{"compound": "elementary step NH₃* → NH₂* + H* on the Ru(101̄5) surface precovered by 1.2 chd nm⁻²", "system": "1.69 nm² cell, chd: 1,3-cyclohexadiene", "method": "RPBE//rev-vdW-DF2", "remark": "the clean surface's cell may differ in width", "coverage-induced shift of the transition-state energy from its clean-surface value, both relative to the gas phase [eV]": 0.50}
{"compound": "reaction RhCp(CO)2* → Rh(cyclo[CCHCHCHCH])(CO)2* + H* on Rh(211) precovered with 7.9 O per nm²", "system": "supercell area of 1.78 nm²", "method": "RPBE//rev-vdW-DF2", "remark": "the layer rearranges into a higher form than its reference, and a lower one may exist; the clean surface was searched harder than the layer", "coverage-induced shift of the transition-state energy from its clean-surface value, both relative to the gas phase [eV]": 3.43}
{"compound": "reaction Ir(hfac)(CO)2* → Ir(CO)2* + hfac* on Ir(111) precovered with 1.2 hfac per nm²", "system": "1.61 nm² cell, hfac: hexafluoroacetylacetonate", "method": "rev-vdW-DF2", "remark": "this method missed its lab check on clean surfaces' barriers; the barrier may be too high, as the path starts above the reactants' lowest state; DFT didn't follow the whole path; the clean surface's value is doubtful; it binds differently on the clean surface", "coverage-induced shift of the transition-state energy from its clean-surface value, both relative to the gas phase [eV]": 0.51}
{"compound": "ALD surface step MoCl₅* + Al* → MoCl₄* + AlCl* on Mo(110) with 14.3 nm⁻² of preadsorbed Al", "system": "supercell area of 1.12 nm²", "method": "RPBE//rev-vdW-DF2", "remark": "a lower path, on which other bonds change too, may exist; the clean surface's value is doubtful", "coverage-induced shift of the transition-state energy from its clean-surface value, both relative to the gas phase [eV]": 2.20}